{"formula": "TiTaSi2", "sg": "Pmm2", "xc": "PET-MAD-S 1.6 (machine-learned potential)", "G_Hill [GPa]": 75.45, "aggregate Young's modulus Y (VRH) [GPa]": 193.0}
{"formula": "CdHgZnS3", "sg": "P3m1", "xc": "PBE", "Debye characteristic temperature from elastic data [K]": 220.6}